OH-terminated m-ZrO₂(-111) (4.5 bridging OH nm⁻²), surface Zr atom (bonded to 7 O, and to F of the adsorbate; 1.2 Å below the adsorbate-free surface's top heavy atom) beside intact adsorbed hexafluorobutadiene, coverage 0.75 per nm² / HSE06 ΔSCF on r2SCAN+rVV10 geometries (remark: its lab check passed, but had no case like this; its calibration, in a metal, may not carry over; less sure for a transition metal in a compound) / core-level Zr 3d5/2 binding energy (from the vacuum level of the adsorbate-free surface, calibrated to one measured line) 186.75 eV